First-principles data

4H-SiC (P63mc) with Zn on 6.25% of the Si sites (3.0×10²¹ cm⁻³), periodic array of neutral dopants, site beside 4 C (hexagonal), at the undoped r2SCAN lattice, site symmetry 3m, no spin-orbit coupling | TASK on r²SCAN geometries (remark: not checked against measurements; another form is close in energy, and other methods may prefer it; its carriers are neither clearly free nor bound; the valence band edge is ill-defined) | theoretical mean energy of the second-lowest minority-spin impurity band in the gap (above the valence band edge): 0.50 eV | theoretical bottom of the second-lowest minority-spin impurity band in the gap (above the valence band edge): -0.07 eV | theoretical top of the second-lowest minority-spin impurity band in the gap (above the valence band edge): 0.90 eV | filling of the second-lowest minority-spin impurity band in the gap: 6 % | share on Zn of the second-lowest minority-spin impurity band in the gap: 19 % | share on Zn's neighbors of the second-lowest minority-spin impurity band in the gap: 57 %